Calculated properties

* otherwise H-covered (11-20) surface of 4H-SiC, reaction C3H8(g) → CH(CH3)2* + H* (dissociative adsorption; CH(CH3)2 goes to the Si atom and H to the C atom) at two bonded surface atoms (bare Si and bare C), 1.07 nm² surface cell: r²SCAN+rVV10 bond distance of the new C-Si bond in the product state 1.95 Å, bond distance of the new H-C bond in the product state 1.10 Å